Compound; Symmetry; Functional; Average distance between Ge and its 10 nearest neighbours [Å]
W2Si3Ge; Amm2; r2SCAN; 2.676